DFT (LDA) run on TiNbMn₄ intermetallic (F4̄3m, #216) finished: net magnetization = 0.00 μ_B/atom
MACE-MPA-0 (machine-learned potential) run on Ba₂SrRuSe₆ (barium strontium ruthenium selenide) (R3̄, #148) finished: frequency of the lowest Γ-point optical mode (negative values denote imaginary frequencies) = 47.32 cm^-1
DFT (r2SCAN) run on CaCu₂Se₄Si (I4̄2m, #121) finished: a = 6.155 Å, c lattice constant = 9.750 Å, mass per unit volume = 4.596 g/cc, mean nearest-neighbour distance = 2.397 Å
hybrid DFT (HSE06) run on Y₆NbSe₁₂ (yttrium niobium selenide) (R3̄, #148) finished: cell volume per atom = 26.6 Å³/atom
DFT-PBEsol run on ordered Ga₀.₂₅Al₀.₇₅N (Cm, #8) finished: arithmetic mean of the Voigt and Reuss shear moduli = 116.1 GPa, E_VRH = 291.6 GPa, isotropic Poisson ratio (VRH) = 0.256, Vickers hardness (empirical model) = 17.53 GPa, longitudinal sound velocity v_l (polycrystalline) = 9.391 km s⁻¹
DFT (LDA) run on Fe₃Rh intermetallic (Pm3̄m, #221) (remark: not the ground state; doubtful; without LO-TO splitting) finished: highest Γ-point phonon frequency = 230 cm^-1
r2SCAN+D3(BJ) run on Sb₂Se₅Si₂Te (P1, #1), pressurized to 3 GPa finished: a = 6.641 Å, cell parameter along the b axis = 6.690 Å, c lattice constant = 7.554 Å, mass per unit volume = 5.429 g/cc, mean nearest-neighbour distance = 2.413 Å, shortest bond length from Sb to its first coordination sphere = 2.855 Å
DFT (r2SCAN) run on Mg₂STe₆Zn₅ (R3m, #160) finished: conduction-band effective mass = 0.20 m₀
DD-r2SCANH run on KMgTeI (P3m1) finished: computed band-gap energy = 4.35 eV
MACE-MPA-0 (machine-learned potential) run on Ti₂Pt₃ intermetallic (C2/m, #12) (remark: without LO-TO splitting) finished: highest Γ-point phonon frequency = 243 cm^-1
DFT (r2SCAN) run on TiB (Cmcm) finished: λ = 0.298, electron MFP at room temperature = 7.292 nm
hybrid DFT (HSE06) run on Ti₄IrPt₃Ge₄ (titanium iridium platinum germanide) (P4̄3m, #215) (remark: doubtful: it includes the strain energy of another functional's geometry) finished: formation enthalpy = -0.98 eV/atom
WC run on MoPb2 (I4/mcm) finished: mean density of states in a window of roughly ±0.4 eV centred on E_F = 0.651 states/eV per atom
PET-OMAD-S (machine-learned potential) run on Ni2Ga2Al (P-3m1), +1% biaxial strain in the (0001) plane finished: frequency of the lowest Γ-point optical mode (negative values denote imaginary frequencies) = 134.6 cm^-1
PET-OMat-S (machine-learned potential) run on Al₂STe₂ (Imm2, #44) finished: compression modulus = 19 GPa
hybrid DFT (HSE06) run on K2MnF2Cl4 (I4/mmm) finished: computed band-gap energy = 2.04 eV